Computed values

Calculations on Cd-doped InP (1×10¹⁵ cm⁻³) under +0.5% strain with VASP (r²SCAN) (remark: the next with an even envelope) yield a ΔE to the next level of 23.5 meV.

With effective-mass theory with HSE06 parameters and dopant level, we obtain for Ge-doped GaAs (1.5×10¹⁴ cm⁻³) under +0.4% strain (remark: the next with an even envelope) a ΔE to the next level of 17.2 meV.

With VASP (r²SCAN), we obtain for GaP with 1×10¹³ cm⁻³ Mg at +0.45% strain (remark: the next with an even envelope) a ΔE to the next level of 26.0 meV.

Calculations on boron-doped silicon (1.5×10¹⁴ cm⁻³) at a strain of +0.5% with VASP (PBEsol) (remark: the next with an even envelope) yield a ΔE to the next level of 25.5 meV.